Simulation summary

Task: estimate the r2SCAN meta-GGA result for In₄NSb₃ in Pmm2, #25.
Answer: mass per unit volume 5.979 g/cm^3, average nearest-neighbor distance ⟨dNN⟩ 2.506 Å, cell parameter a 4.337 Å, unit cell dimension b 8.860 Å, c-axis lattice parameter 6.060 Å and average Sb-site bond length (4 nearest neighbors) 2.820 Å

Task: estimate the optB88-vdW result for BaCu₂O₂ in I4₁/amd, #141 ((001) plane strained biaxially by +1%).
Answer: energy difference ΔE with respect to the unstrained lattice 0.907 meV per atom and average of the two in-plane principal stresses (tension taken as positive) 0.870 GPa

Task: estimate the DFT (PBEsol) result for Fe₃Cu₅ in P2/m, #10 (P = 16 GPa) (remark: doubtful).
Answer: magnetic moment 0.00 Bohr magnetons per atom

Q: What does DFT-LDA give for FeN3O3Br in P63mc?
A: The atomic volume is 16.0 Å³ per atom.